{"compound": "orthorhombic Ga2In9Sn", "space_group": "Pmmm", "method": "hybrid DFT (HSE06)", "density of states within about 0.4 eV of the Fermi level [states/eV per atom]": 0.406}
{"compound": "ZrNbMoIr", "space_group": "F-43m", "system": "Sn substituting for Nb, 25% Sn", "method": "vdW-DF3-opt2", "density of states within about 0.4 eV of the Fermi level [states/eV per atom]": 0.437}
{"compound": "rhombohedral C5Cr2Ti2W", "space_group": "R-3m", "system": "vanadium substituting for W, substituted fraction x = 1/4", "method": "DFT (r2SCAN)", "density of states within about 0.4 eV of the Fermi level [states/eV per atom]": 0.385, "spin polarisation near the Fermi level [%]": 38.10, "net spin moment of the cell [μB]": 14.95, "largest spin moment on one atom [μB]": 1.963}
{"compound": "hexagonal Al3Ta4", "space_group": "P6/mmm", "method": "DFT-PBEsol", "density of states within about 0.4 eV of the Fermi level [states/eV per atom]": 0.750}